Within r2SCAN+rVV10, HAsTeO5 (space group P21/c) is found to have an effective mass of holes in the b direction of 2.8 m0, an effective mass of holes along c* of 11 m0 and a hole effective mass along the a axis of 26 m0.
FeON (space group I4/mmm) was studied in DFT-r2SCAN, where its mh* (ab plane) equals 1.7 m0 and its effective mass of holes in the c direction equals 23 m0.
Within r2SCAN+rVV10, CH8N3O4PS (space group C2/c) is found to have an effective mass of holes in the c direction of 3.4 m0 and an effective mass of holes in the b direction of 4.8 m0.
Na5CuO2Se (space group P4/mmm) was studied in DFT-r2SCAN, where its mh* (ab plane) equals 7.5 m0 and its effective mass of holes in the c direction equals 2.9 m0.
Within r2SCAN+rVV10, CsK3In2Cl6 (space group C2/m) is found to have a hole mass 18° off the c-axis of 9.4 m0, an effective mass of holes in the b direction of 10 m0 and a hole effective mass mh* at 18° from the (100) normal of 15 m0.
Within r2SCAN+rVV10, C16H16BFeP (space group P-1) is found to have an effective hole mass 7° away from the [1−10] direction of 24 m0.
Within r2SCAN+rVV10, LiScI4 (space group C2/m) is found to have an effective mass of holes in the b direction of 0.55 m0, a hole effective mass mh* at 5° from the (100) normal of 2.5 m0 and a hole mass 5° off the c-axis of 7.0 m0.
BiRhO3 (space group Cmcm) was studied in DFT-r2SCAN, where its hole effective mass along the a axis equals 1.0 m0, its effective mass of holes in the b direction equals 1.6 m0 and its effective mass of holes in the c direction equals 3.3 m0.
C9H9ClO3 (space group P21) was studied in r2SCAN+rVV10, where its effective mass of holes in the b direction equals 1.9 m0, its hole effective mass along the a axis equals 3.0 m0 and its effective mass of holes along c* equals 24 m0.
Within DFT-r2SCAN, Sn2IF3 (space group C2221) is found to have a hole effective mass along the a axis of 0.51 m0, an effective mass of holes in the c direction of 0.90 m0 and an effective mass of holes in the b direction of 1.7 m0.
Within r2SCAN+rVV10, K2AgZnBr5 (space group Cmc21) is found to have a hole effective mass along the a axis of 0.83 m0 and an effective mass of holes in the c direction of 6.6 m0.
C4H10ClNO (space group P-1) was studied in r2SCAN+rVV10, where its effective hole mass 21° away from the [10−1] direction equals 4.0 m0, its effective hole mass 13° away from the [101] direction equals 5.4 m0 and its mh* (6° from b) equals 7.6 m0.
Mg2Mn3O8 (space group R3m) was studied in r2SCAN+U, where its mh* (ab plane) equals 8.7 m0 and its effective mass of holes in the c direction equals 15 m0.
Zr2FePtBi2 (space group I-42d) was studied in DFT-r2SCAN, where its mh* (ab plane) equals 1.2 m0 and its effective mass of holes in the c direction equals 8.6 m0.
Within r2SCAN+rVV10, Rb2TiIBr5 (space group I4mm) is found to have a mh* (ab plane) of 1.7 m0 and an effective mass of holes in the c direction of 0.64 m0.
CdF2·H2O (space group Cmc21) was studied in r2SCAN+rVV10, where its effective mass of holes in the c direction equals 2.3 m0, its hole effective mass along the a axis equals 7.0 m0 and its effective mass of holes in the b direction equals 10 m0.
Ag2Mn3V3O12 (space group C2/c) was studied in r2SCAN+U, where its effective mass of holes in the c direction equals 2.8 m0, its hole effective mass along a* equals 15 m0 and its effective mass of holes in the b direction equals 16 m0.
Within r2SCAN+U, BiNiNbO5 (space group P-1) is found to have an effective mass of holes at 6° to the ac-plane normal of 1.4 m0 and a m*h (∥ [101]) of 3.5 m0.
LiCuF4 (space group P21/c) was studied in DFT-r2SCAN, where its m* of holes at 19° from the a-axis equals 3.4 m0, its hole eff. mass (19° from ab-plane normal) equals 5.7 m0 and its effective mass of holes in the b direction equals 7.7 m0.
CuScSnTe3 (space group Cmcm) was studied in r2SCAN+rVV10, where its hole effective mass along the a axis equals 0.20 m0, its effective mass of holes in the b direction equals 0.71 m0 and its effective mass of holes in the c direction equals 0.80 m0.
Li2TbSbSe4 (space group P2/m) was studied in DFT-r2SCAN, where its hole mass 17° off the c-axis equals 0.15 m0, its hole effective mass mh* at 17° from the (100) normal equals 0.57 m0 and its effective mass of holes in the b direction equals 0.83 m0.
Within r2SCAN+rVV10, Cu3Mg(OH)6Cl2 (space group P-3m1) is found to have a mh* (ab plane) of 1.7 m0.
Within r2SCAN+rVV10, C12H14N2O8S2 (space group P21/c) is found to have a hole effective mass along the a axis of 31 m0 and an effective mass of holes in the b direction of 31 m0.
BeMoF5 (space group C2/c) was studied in r2SCAN+U, where its effective hole mass 2° away from the [101] direction equals 24 m0.
Within r2SCAN+rVV10, C10H12Br10S8 (space group P-1) is found to have a hole effective mass mh* at 19° from the (100) normal of 0.99 m0, a mh* (18° from b) of 3.9 m0 and a hole eff. mass (6° from ab-plane normal) of 5.7 m0.
Within DFT-r2SCAN, RaCa2Y6O12 (space group P-6) is found to have a mh* (ab plane) of 6.3 m0 and an effective mass of holes in the c direction of 6.7 m0.
Within DFT-r2SCAN, LiY3SiS7 (space group P63) is found to have a mh* (ab plane) of 3.1 m0 and an effective mass of holes in the c direction of 1.6 m0.
Within r2SCAN+U, KY2MnO5 (space group Immm) is found to have an effective mass of holes in the c direction of 1.4 m0, an effective mass of holes in the b direction of 4.1 m0 and a hole effective mass along the a axis of 10 m0.
Within r2SCAN+U, MgMn8Si10O30 (space group P1) is found to have a m* of holes at 6° from the a-axis of 5.7 m0 and a mh* (11° from b) of 12 m0.
NpNb2O8 (space group C2/m) was studied in DFT-r2SCAN, where its effective mass of holes in the b direction equals 15 m0.
NH4CdCl3-type RbSnI3 was studied in r2SCAN+rVV10, where its effective mass of holes in the b direction equals 0.89 m0, its effective mass of holes in the c direction equals 0.91 m0 and its hole effective mass along the a axis equals 1.1 m0.
Rb4LuSbCl12 (space group P4/mmm) was studied in r2SCAN+rVV10, where its mh* (ab plane) equals 1.2 m0.